First-principles data

1. ordered TaWSe$_{3.5}$Te$_{0.5}$ (Cm): PBE+D3(BJ) density 9.249 g/cm³, mean distance to the nearest neighbour 2.568 Å, lattice constant a 26.19 Å, lattice constant b 3.383 Å, lattice constant c 5.862 Å, β of the conventional cell 102.9 °
2. LiSiTaO$_5$ (C2/c): GGA-PBEsol density 5.104 g/cm³, mean distance to the nearest neighbour 1.746 Å, lattice constant a 7.440 Å, lattice constant b 7.970 Å, lattice constant c 7.438 Å, β of the conventional cell 119.2 °
3. ordered Hf$_{0.5}$Zr$_{0.5}$VS$_4$ (P1): GGA-PBEsol density 4.985 g/cm³, mean distance to the nearest neighbour 2.393 Å, lattice constant a 5.847 Å, lattice constant b 5.849 Å, lattice constant c 6.120 Å, mean distance from Hf to its 7 nearest neighbours 2.569 Å
4. ordered Ba$_{0.5}$Sr$_{0.5}$Zr$_{0.5}$Ti$_{0.5}$O$_3$ (F-43m): GGA-PBEsol density 5.777 g/cm³, mean distance to the nearest neighbour 2.154 Å, lattice constant a 8.087 Å, mean distance from Ba to its 12 nearest neighbours 2.860 Å, mean distance from Sr to its 12 nearest neighbours 2.860 Å